Simulation summary

SiO2(101) (α-cristobalite, 4.9 single silanols/nm²), band of the Si-O stretch of OH bonded to Si (mixed with the motion of the slab's own bonds; the lower in wavenumber of 2 such; 2 modes per cell) at the reacting site after the step O-H* + SiMe3(NEt2) → O-SiMe2(NEt2)* + CH4, A_cell = 1.6 nm² by rev-vdW-DF2 (remark: such values missed their lab check in r2SCAN+rVV10; the product may have lower forms) => harmonic wavenumber (intensity-weighted mean) 883 cm-1